Computed values

Compound  Space group  Case  Method  Transition level above valence band (0/-1) [eV]  Transition level above valence band (-1/-2) [eV]
2H-molybdenum disulphide  P6$_3$/mmc  Se-vacancy pair (Se$_\text{S}$–V$_\text{Mo}$)  DFT (r2SCAN)  0.05  0.55